Calculated properties

Within PBEsol ΔSCF on r2SCAN+rVV10 geometries, a Si atom (bonded to 2 H and 2 Cl, and to O of the surface) of intact adsorbed SiH2Cl2 on AlN(10-10), with one OH on each top Al and one H on each top N (coverage 1.08 per nm²) (remark: not checked against measurements; the surface is metastable, as it has a lower form) is found to have a core-level Si 2p3/2 binding-energy shift (relative to Si bonded to 2 H and 2 Cl in gaseous SiH2Cl2) of -2.04 eV.

A Si atom (in H2ISi; bonded to 2 H and I, and to Ti of the surface) of the adsorbed product of the step SiH2I2 → SiH2I* + I* on bare (100) face of TiN (coverage 0.86 per nm²) was studied in RPBE ΔSCF on r2SCAN+rVV10 geometries (remark: not checked against measurements; the program warned about the relaxation's electronic state; the product may have lower forms), where its core-level Si 2p3/2 binding-energy shift (relative to Si bonded to 2 H and 2 I in gaseous SiH2I2, after adding the adsorbate-free surface's work function) equals -5.08 eV.